First-principles data

Q: What does SCAN give for Nb4AlC3 MAX phase?
A: The density of states within about 0.4 eV of the Fermi level is 0.294 states/eV per atom.

Task: estimate the PBE result for the (110) face of CuInAl [F-43m] (8.6 Å thick film).
Answer: mean distance to the nearest neighbour 2.621 Å, distance between the film's outermost nuclei 7.080 Å and shortest distance between two atoms 2.555 Å